DFT results

cubic ScIrCo4 (F-43m, No. 216); DFT-PBEsol; elastic constant C44 103.9 GPa; largest spin moment on one atom 1.595 μB; Poisson's ratio (Hill average) 0.309; longitudinal speed of sound in a polycrystal 5.666 km/s; transverse speed of sound in a polycrystal 2.976 km/s; elastic Debye temperature 428.9 K
trigonal ScCuSe2 (P-3m1, No. 164); MACE-MPA-0+D3(BJ) (machine-learned potential); elastic constant C44 17.05 GPa; Poisson's ratio (Hill average) 0.383; longitudinal speed of sound in a polycrystal 4.384 km/s; transverse speed of sound in a polycrystal 1.912 km/s; elastic Debye temperature 241.9 K
rhombohedral Ti2NSb (R3m, No. 160); MACE-MPA-0 (machine-learned potential); elastic constant C44 55.82 GPa; Poisson's ratio (Hill average) 0.317; longitudinal speed of sound in a polycrystal 6.069 km/s; transverse speed of sound in a polycrystal 3.142 km/s; elastic Debye temperature 430.9 K
tetragonal Na4Zn (I4/mmm, No. 139); DFT-PBEsol; elastic constant C44 7.33 GPa; Poisson's ratio (Hill average) 0.342; longitudinal speed of sound in a polycrystal 2.954 km/s; transverse speed of sound in a polycrystal 1.447 km/s; elastic Debye temperature 155.4 K
ScAgZn2 (F-43m); HISS; elastic constant C44 55.06 GPa; Poisson's ratio (Hill average) 0.339; longitudinal speed of sound in a polycrystal 4.359 km/s; transverse speed of sound in a polycrystal 2.153 km/s; elastic Debye temperature 280.3 K
tetragonal NbRuCu2 (P4/mmm, No. 123); PET-MAD-S 1.6 (machine-learned potential); elastic constant C44 98.29 GPa; Poisson's ratio (Hill average) 0.339; longitudinal speed of sound in a polycrystal 5.221 km/s; transverse speed of sound in a polycrystal 2.575 km/s; elastic Debye temperature 360.1 K
HfPdCuSn (F-43m); DFT (LDA); elastic constant C44 79.16 GPa; Poisson's ratio (Hill average) 0.393
rhombohedral Zn2ScIn3O8 (R-3m, No. 166); MACE-MPA-0 (machine-learned potential); elastic constant C44 51.74 GPa; Poisson's ratio (Hill average) 0.316; longitudinal speed of sound in a polycrystal 6.059 km/s; transverse speed of sound in a polycrystal 3.146 km/s; elastic Debye temperature 445.9 K
cubic LaNiBi (F-43m, No. 216); DFT (LDA); elastic constant C44 29.42 GPa; Poisson's ratio (Hill average) 0.281; longitudinal speed of sound in a polycrystal 3.940 km/s; transverse speed of sound in a polycrystal 2.175 km/s; elastic Debye temperature 251.0 K
tetragonal ordered Ti2Ge0.5Si0.5 (I422, No. 97); PET-OMat-S (machine-learned potential); elastic constant C44 112.8 GPa; Poisson's ratio (Hill average) 0.221; longitudinal speed of sound in a polycrystal 7.115 km/s; transverse speed of sound in a polycrystal 4.258 km/s; elastic Debye temperature 556.6 K
Y3NbRu4 (P4/mmm); PET-OMat-S (machine-learned potential); elastic constant C44 40.22 GPa; Poisson's ratio (Hill average) 0.314; longitudinal speed of sound in a polycrystal 4.919 km/s; transverse speed of sound in a polycrystal 2.563 km/s; elastic Debye temperature 321.4 K
trigonal B2NP (P3m1, No. 156); PET-OMAD-S (machine-learned potential); elastic constant C44 157.3 GPa; Poisson's ratio (Hill average) 0.198; Vickers hardness (empirical estimate) 24.38 GPa; longitudinal speed of sound in a polycrystal 11.60 km/s; transverse speed of sound in a polycrystal 7.118 km/s; elastic Debye temperature 1138 K
Hf3ScP4 (P3m1); SevenNet-l3i5 (machine-learned potential); elastic constant C44 78.14 GPa; Poisson's ratio (Hill average) 0.304; longitudinal speed of sound in a polycrystal 5.161 km/s; transverse speed of sound in a polycrystal 2.738 km/s; elastic Debye temperature 345.8 K
Sr2LaCu (P4mm); PET-OMat-S (machine-learned potential); elastic constant C44 10.97 GPa; Poisson's ratio (Hill average) 0.272; longitudinal speed of sound in a polycrystal 2.913 km/s; transverse speed of sound in a polycrystal 1.630 km/s; elastic Debye temperature 162.1 K
tetragonal V2Co3 (I4/mmm, No. 139); PET-OMat-S (machine-learned potential); elastic constant C44 95.88 GPa; Poisson's ratio (Hill average) 0.353; longitudinal speed of sound in a polycrystal 5.856 km/s; transverse speed of sound in a polycrystal 2.793 km/s; elastic Debye temperature 413.9 K
hexagonal WNi2 (P6/mmm, No. 191); EAM (force field); elastic constant C44 41.38 GPa; Poisson's ratio (Hill average) 0.334; longitudinal speed of sound in a polycrystal 4.507 km/s; transverse speed of sound in a polycrystal 2.251 km/s; elastic Debye temperature 319.8 K